{"compound": "Hf5AlC2", "space_group": "P-6m2", "method": "hybrid DFT (HSE06)", "DOS within ~0.2 eV of E_F [states/eV per atom]": 0.275}